We ran r2SCAN on the (103) surface of Au5InSi (space group P4/mmm) and found that its surface energy γ is 0.7 J/m2.
We ran derived from HSE06, and from the study of self-trapping (r2SCAN, with the carrier's self-interaction removed), with any spin-orbit correction on PbCuAsO₄ (space group No. 2) and found that its calculated bandgap with any SOC correction, minus the depth of the hole polaron level is 2.01 eV.
We ran r2SCAN on Ba₇BiRu₁₆O₄₈ (space group No. 157) and found that its volumetric mass density is 5.57 g/cm^3, its signed distance to the hull of all other phases (positive above) is 14 meV/atom and its cohesive energy Ec is 5.12 eV atom⁻¹.
We ran HSE06+D3 on Zn₃TeSe₂ (space group No. 9) and found that its average volume per atom is 24 Å³ per atom.